Simulation summary

At the DFT (r2SCAN) level, neutral antisite Ir on the Ru sublattice in NbMnRuIr (F-43m) (calculated in a cell of 32 atoms) shows a mean outward shift of the defect site's first shell of neighbours of 0.012 Å and a largest shift of a host atom of 0.018 Å. According to r2SCAN+D3(BJ), a neutral S vacancy (site 3 of 7) in Hf3ZrS7Se (P3m1) (calculated in a cell of 36 atoms) has a mean outward shift of the defect site's first shell of neighbours of 0.342 Å and a largest shift of a host atom of 0.357 Å.